| compound | space group | functional | energy of formation [eV per atom] |
|---|---|---|---|
| Bi2Cl8Hg3S2 | C2/m | PET-OMAD-S+D3(BJ) (machine-learned potential) | -0.8 |
| B4CoFe3 | Pm | PBE | -0.4 |